{"compound": "TiOCl (titanium(III) oxychloride)", "system": "two-dimensional structure, in the VOCl lattice", "method": "DFT (PBEsol)", "mean nearest-neighbor separation [angstrom]": 2.087, "geometric thickness (center to center of the outermost atoms) [angstrom]": 4.933, "mean distance d_avg of the 4 nearest atoms from the Ti site [angstrom]": 2.014}
{"compound": "HgO", "space_group": "P3221", "method": "PBE+D3(BJ)", "remark": "doubtful", "mean nearest-neighbor separation [angstrom]": 2.071, "shortest bond length from O to its first coordination sphere [angstrom]": 2.071, "longest O–neighbour distance in the first coordination sphere [angstrom]": 2.071}
{"compound": "Sc2O3", "space_group": "R-3c", "system": "on the lattice of In2O3", "method": "DFT (PBE)", "mean nearest-neighbor separation [angstrom]": 2.163, "mean distance d_avg of the 6 nearest atoms from the Sc site [angstrom]": 2.221}
{"compound": "ordered Si₀.₅Ge₀.₅", "space_group": "#156", "system": "under +2.25% shear between [11̄00] and [0001]", "method": "DFT (PBEsol)", "mean nearest-neighbor separation [angstrom]": 2.387, "shortest bond length from Ge to its first coordination sphere [angstrom]": 2.386, "longest Ge–neighbour distance in the first coordination sphere [angstrom]": 2.425}
{"compound": "TiNiCuAl", "space_group": "#99", "system": "+2.4% biaxial strain in (001), no Poisson relaxation", "method": "DFT (PBE)", "mean nearest-neighbor separation [angstrom]": 2.583, "shortest bond length from Al to its first coordination sphere [angstrom]": 2.543, "longest Al–neighbour distance in the first coordination sphere [angstrom]": 2.610}
{"compound": "CuAlC₂O₆", "space_group": "#148", "system": "+1.5% biaxial strain in (0001), no Poisson relaxation", "method": "DFT (PBEsol)", "mean nearest-neighbor separation [angstrom]": 1.455, "shortest bond length from Cu to its first coordination sphere [angstrom]": 2.285, "longest Cu–neighbour distance in the first coordination sphere [angstrom]": 2.285}
{"compound": "V₂O₃ (vanadium(III) oxide)", "space_group": "#62", "system": "in the Ti₂O₃ lattice", "method": "DFT (PBE)", "mean nearest-neighbor separation [angstrom]": 2.015, "mean distance d_avg of the 7 nearest atoms from the V site [angstrom]": 2.101}
{"compound": "CdHg₂Te₃", "space_group": "#44", "system": "+2.4% biaxial strain in (001), no Poisson relaxation", "method": "DFT (PBEsol)", "mean nearest-neighbor separation [angstrom]": 2.862, "shortest bond length from Cd to its first coordination sphere [angstrom]": 2.860, "longest Cd–neighbour distance in the first coordination sphere [angstrom]": 2.862}
{"compound": "Bi2S3", "system": "sheet, +1% biaxial strain in its plane", "method": "r2SCAN meta-GGA", "mean nearest-neighbor separation [angstrom]": 2.789, "geometric thickness (center to center of the outermost atoms) [angstrom]": 6.532, "shortest bond length from S to its first coordination sphere [angstrom]": 2.737, "longest S–neighbour distance in the first coordination sphere [angstrom]": 2.996}
{"compound": "TiSnS₄", "space_group": "#187", "system": "in the WSnS₄ lattice", "method": "r2SCAN+D3(BJ)", "mean nearest-neighbor separation [angstrom]": 2.491, "mean distance d_avg of the 6 nearest atoms from the Ti site [angstrom]": 2.446}
{"compound": "V₂CO", "space_group": "#123", "system": "in the V₂CN lattice", "method": "DFT (PBE)", "mean nearest-neighbor separation [angstrom]": 2.068, "mean distance d_avg of the 6 nearest atoms from the O site [angstrom]": 2.069}
{"compound": "ordered Si₀.₁₂₅Ge₀.₈₇₅", "space_group": "#38", "system": "+2% strain along [010], no Poisson relaxation", "method": "DFT (PBE)", "mean nearest-neighbor separation [angstrom]": 2.483, "shortest bond length from Ge to its first coordination sphere [angstrom]": 2.469, "longest Ge–neighbour distance in the first coordination sphere [angstrom]": 2.526}
{"compound": "SnO", "system": "sheet, +2.4% uniaxial strain in its plane, at right angles to a shortest lattice vector, other dimensions held", "method": "DFT (PBEsol)", "mean nearest-neighbor separation [angstrom]": 2.230, "geometric thickness (center to center of the outermost atoms) [angstrom]": 2.321, "shortest bond length from O to its first coordination sphere [angstrom]": 2.230, "longest O–neighbour distance in the first coordination sphere [angstrom]": 2.244}
{"compound": "TaVN₂", "space_group": "#123", "system": "in the TaNbN₂ lattice", "method": "DFT-LDA", "mean nearest-neighbor separation [angstrom]": 2.167, "mean distance d_avg of the 6 nearest atoms from the V site [angstrom]": 2.170}
{"compound": "TlGaTe₂ (thallium gallium telluride)", "system": "two-dimensional structure, uniaxially strained in-plane by +0.75%, normal to a shortest lattice vector", "method": "DFT (PBEsol)", "mean nearest-neighbor separation [angstrom]": 2.695, "geometric thickness (center to center of the outermost atoms) [angstrom]": 5.318, "shortest bond length from Te to its first coordination sphere [angstrom]": 2.710, "longest Te–neighbour distance in the first coordination sphere [angstrom]": 2.854, "resulting in-plane strain in the transverse direction [%]": -0.174}
{"compound": "Sn₆S₅Se", "space_group": "#38", "system": "-3% biaxial strain in (001), no Poisson relaxation", "method": "rev-vdW-DF2", "mean nearest-neighbor separation [angstrom]": 2.648, "shortest bond length from Sn to its first coordination sphere [angstrom]": 2.623, "longest Sn–neighbour distance in the first coordination sphere [angstrom]": 2.909}
{"compound": "TiWO₅", "space_group": "#31", "system": "+2.4% biaxial strain in (001), no Poisson relaxation", "method": "r2SCAN meta-GGA", "mean nearest-neighbor separation [angstrom]": 1.809, "shortest bond length from O to its first coordination sphere [angstrom]": 1.688, "longest O–neighbour distance in the first coordination sphere [angstrom]": 2.037}
{"compound": "Zr₅Al₂C₃", "space_group": "#166", "system": "in the Ti₅Al₂C₃ lattice", "method": "DFT (PBE)", "mean nearest-neighbor separation [angstrom]": 2.290, "mean distance between the Zr site and its first-shell neighbors [angstrom]": 2.189}
{"compound": "Y2SSe2", "space_group": "P-6m2", "system": "on the lattice of La2SSe2", "method": "DFT (PBE)", "mean nearest-neighbor separation [angstrom]": 2.925, "mean distance between the Y site and its first-shell neighbors [angstrom]": 2.990}
{"compound": "MoTe2", "space_group": "P21/m", "system": "+4.5% biaxial strain in the (001) plane, other dimensions held", "method": "PBE+D3(BJ)", "mean nearest-neighbor separation [angstrom]": 2.749, "shortest bond length from Mo to its first coordination sphere [angstrom]": 2.706, "longest Mo–neighbour distance in the first coordination sphere [angstrom]": 3.024}
{"compound": "WVSSe3", "space_group": "P3m1", "system": "on the lattice of WMoSSe3", "method": "PBE+D3(BJ)", "mean nearest-neighbor separation [angstrom]": 2.464, "mean distance d_avg of the 6 nearest atoms from the V site [angstrom]": 2.472}
{"compound": "Ta₃WMo₄N₄", "space_group": "#99", "system": "+1.5% biaxial strain in (001), no Poisson relaxation", "method": "DFT (PBEsol)", "mean nearest-neighbor separation [angstrom]": 2.170, "shortest bond length from W to its first coordination sphere [angstrom]": 2.217, "longest W–neighbour distance in the first coordination sphere [angstrom]": 2.217}
{"compound": "Nb₂CN", "space_group": "#65", "system": "under +2.25% shear between [010] and [001]", "method": "DFT (PBEsol)", "mean nearest-neighbor separation [angstrom]": 2.176, "shortest bond length from Nb to its first coordination sphere [angstrom]": 2.137, "longest Nb–neighbour distance in the first coordination sphere [angstrom]": 2.272}
{"compound": "CdBr₂ (cadmium(II) bromide)", "system": "two-dimensional structure, biaxially strained in plane by +0.75%", "method": "DFT (PBE)", "mean nearest-neighbor separation [angstrom]": 2.825, "geometric thickness (center to center of the outermost atoms) [angstrom]": 3.106, "shortest bond length from Br to its first coordination sphere [angstrom]": 2.825, "longest Br–neighbour distance in the first coordination sphere [angstrom]": 2.825}